Calculated properties

Compound & Space group & Case & expt. & Functional & Result \\
\hline
monoclinic K$_{3}$Ag$_{2}$AuAs$_{2}$ & C2/m, No. 12 & -2.4% isotropic strain within the (001) plane & - & r²SCAN & m$_{e}$* 0.22 m_e \\
tetragonal Ba$_{2}$IrO$_{4}$ & I4/mmm, No. 139 & - & - & GGA-PBEsol & density of electronic states g(E) within roughly 0.2 eV on either side of the Fermi level 0.512 states/eV per atom; Hill shear modulus 55.19 GPa; E$_{Hill}$ 145.2 GPa; elastic constant C$_{11}$ 231.6 GPa; elastic constant C$_{12}$ 123.6 GPa; elastic constant C$_{13}$ 66.02 GPa \\
hexagonal Hf$_{3}$C$_{2}$Sb & P6$_{3}$/mmc, No. 194 & +1.5% isotropic strain within the (0001) plane & - & HSE12s & calculated energy gap 0.0 eV \\
tetragonal Zn$_{5}$In$_{2}$S$_{8}$ & I$\bar{4}$m2, No. 119 & - & - & GGA-PBEsol & volume per atom 21 Å³ per atom \\
tetragonal NiFe & P4$_{2}$/mmc, No. 131 & starting from the P42/mmc structure & Fe0.5Ni0.5 (alloy, Fm-3m): ordered moment = 2.54 μB (single crystal, for Fe, 300 K, disordered, neutron scattering) & HISS & density of electronic states g(E) within roughly 0.2 eV on either side of the Fermi level 0.277 states/eV per atom; spin polarisation near the Fermi level -39.40 %; largest local spin magnetic moment μ$_{spin}$ 3.374 μB \\
hexagonal MoCu$_{5}$ & P$\bar{6}$2m, No. 189 & using the MoNi$_{5}$ cell parameters & - & r²SCAN & density of electronic states g(E) within roughly 0.2 eV on either side of the Fermi level 0.406 states/eV per atom \\
monoclinic Rb$_{2}$Ge$_{2}$Se$_{5}$ & P2$_{1}$/c, No. 14 & - & - & vdW-DF-C09 & m$_{e}$* 0.37 m_e \\
Sc4ZrAu & P4/mmm & - & - & GGA-PBEsol & density of electronic states g(E) within roughly 0.2 eV on either side of the Fermi level 1.444 states/eV per atom; Hill shear modulus 32.03 GPa; E$_{Hill}$ 83.25 GPa; elastic constant C$_{11}$ 113.3 GPa; elastic constant C$_{12}$ 30.10 GPa; elastic constant C$_{13}$ 60.86 GPa \\